Simulation summary

Compound & Case & Functional & Remark & Mo 3d5/2 core-level binding energy relative to E$_F$ (calibrated against one experimental peak) [eV] & ΔBE(Mo 3d5/2) vs. the substrate peak [eV] & Mo 3d5/2 initial-state shift vs. the substrate line [eV] & Mo 3d5/2 final-state shift vs. the substrate line [eV] \\
\hline
Mo(110), with half a layer of O in threefold hollows (2×1) & surface Mo atom (bonded to 2 O and 10 Mo, and to Cl of the adsorbate; 1.1 Å below the adsorbate-free surface's top heavy atom) beside reacted Si(nPr)Cl3 (split into C3H7Cl2Si (on O) and Cl (on Mo)), coverage 0.89 per nm² & r²SCAN ΔSCF on r²SCAN+rVV10 geometries & its lab check passed, but had no case like this; other products may be lower & 228.31 & 0.41 & 0.56 & -0.15 \\